DFT results

formula	symmetry	method	result
intermetallic TiIrPdAl	I-4m2	r²SCAN	electrons per atom (filled shells, Ti 3d) 2.8; band centre from the Fermi level (filled shells, Ti 3d) -2.80 eV; electrons per atom (filled shells, Ir 5d) 8.1; band centre from the Fermi level (filled shells, Ir 5d) -3.47 eV; electrons per atom (filled shells, Pd 4d) 9.2; band centre from the Fermi level (filled shells, Pd 4d) -4.33 eV
barium lanthanum cobalt oxide BaLa<sub>2</sub>CoO<sub>5</sub>	Immm	r²SCAN+U	electrons per atom (filled shells, Co 3d) 7.2; band centre from the valence band top (filled shells, Co 3d) -2.83 eV; electrons per atom (filled shells, O 2p) 4.9; band centre from the valence band top (filled shells, O 2p) -2.35 eV
rubidium cadmium tin bromide RbCdSnBr<sub>5</sub>	C2/c	r²SCAN+rVV10	electrons per atom (filled shells, Sn 5p) 1.4; electrons per atom (filled shells, Br 4p) 5.5; band centre from the valence band top (filled shells, Br 4p) -2.46 eV
La2CoHfO6	P21/c	r²SCAN+U	electrons per atom (filled shells, La 5d) 1.2; band centre from the valence band top (filled shells, La 5d) -3.11 eV; electrons per atom (filled shells, La 4f) 0.2; band centre from the valence band top (filled shells, La 4f) -2.16 eV; electrons per atom (filled shells, Co 3d) 7.2; band centre from the valence band top (filled shells, Co 3d) -2.43 eV
chromium antimonide Cr<sub>2</sub>Sb<sub>3</sub>	C2/m	r²SCAN	electrons per atom (filled shells, Cr 3d) 5.0; band centre from the Fermi level (filled shells, Cr 3d) -2.09 eV; electrons per atom (filled shells, Sb 5s) 1.7; band centre from the Fermi level (filled shells, Sb 5s) -9.38 eV; electrons per atom (filled shells, Sb 5p) 3.5; band centre from the Fermi level (filled shells, Sb 5p) -2.88 eV
Y3Cu2In3	P-62m	r²SCAN	electrons per atom (filled shells, In 5p) 2.3; band centre from the Fermi level (filled shells, In 5p) -2.27 eV
sodium lead thorium telluride Na<sub>2</sub>Pb<sub>3</sub>ThTe<sub>6</sub>	C2/m	r²SCAN+rVV10	electrons per atom (filled shells, Pb 6s) 2.0; band centre from the valence band top (filled shells, Pb 6s) -7.36 eV; electrons per atom (filled shells, Pb 6p) 1.7; electrons per atom (filled shells, Th 6d) 2.4; electrons per atom (filled shells, Th 5f) 0.6; band centre from the valence band top (filled shells, Th 5f) -1.12 eV
intermetallic LaCu<sub>2</sub>Al<sub>4</sub>	Pnma	r²SCAN	electrons per atom (filled shells, Al 3p) 2.3; band centre from the Fermi level (filled shells, Al 3p) -3.48 eV
barium palladium phosphide BaPd<sub>8</sub>P<sub>4</sub>	I4/m	r²SCAN	electrons per atom (filled shells, Ba 5p) 6.0; band centre from the Fermi level (filled shells, Ba 5p) -13.95 eV; electrons per atom (filled shells, Pd 4d) 9.2; band centre from the Fermi level (filled shells, Pd 4d) -3.66 eV; electrons per atom (filled shells, P 3p) 3.6; band centre from the Fermi level (filled shells, P 3p) -4.67 eV
intermetallic ZrPd<sub>7</sub>Sn<sub>2</sub>	I4/mmm	r²SCAN	electrons per atom (filled shells, Sn 5p) 2.6; band centre from the Fermi level (filled shells, Sn 5p) -3.47 eV
gold aluminum telluride AuAlTe<sub>2</sub>	P4<sub>2</sub>/m	r²SCAN+rVV10	electrons per atom (filled shells, Au 5d) 9.8; band centre from the valence band top (filled shells, Au 5d) -2.65 eV; electrons per atom (filled shells, Al 3p) 1.8; electrons per atom (filled shells, Te 5s) 1.7; band centre from the valence band top (filled shells, Te 5s) -10.47 eV; electrons per atom (filled shells, Te 5p) 4.3
chromium iron cobalt germanide CrFeCoGe	Imm2	r²SCAN	electrons per atom (filled shells, Cr 3d) 5.1; band centre from the Fermi level (filled shells, Cr 3d) -2.24 eV; electrons per atom (filled shells, Fe 3d) 7.0; band centre from the Fermi level (filled shells, Fe 3d) -2.19 eV; electrons per atom (filled shells, Co 3d) 7.9; band centre from the Fermi level (filled shells, Co 3d) -2.45 eV
barium indium gallium silicide Ba<sub>3</sub>InGaSi<sub>2</sub>	Imm2	r²SCAN	electrons per atom (filled shells, Ba 5p) 6.0; band centre from the Fermi level (filled shells, Ba 5p) -13.94 eV; electrons per atom (filled shells, In 5s) 1.2; band centre from the Fermi level (filled shells, In 5s) -5.89 eV; electrons per atom (filled shells, In 5p) 2.5; band centre from the Fermi level (filled shells, In 5p) -2.57 eV
intermetallic La<sub>4</sub>RuAg<sub>2</sub>	C2/m	r²SCAN	electrons per atom (filled shells, Ag 4d) 9.7; band centre from the Fermi level (filled shells, Ag 4d) -5.23 eV
Y8Sn3BiTe4	R-3m	r²SCAN+rVV10	electrons per atom (filled shells, Te 5p) 4.6; band centre from the Fermi level (filled shells, Te 5p) -4.03 eV
zinc manganese sulfide ZnMn<sub>4</sub>S<sub>8</sub>	F-43m	r²SCAN	electrons per atom (filled shells, Zn 3d) 10; band centre from the Fermi level (filled shells, Zn 3d) -7.33 eV; electrons per atom (filled shells, Mn 3d) 5.2; band centre from the Fermi level (filled shells, Mn 3d) -3.90 eV; electrons per atom (filled shells, S 3p) 4.7; band centre from the Fermi level (filled shells, S 3p) -3.62 eV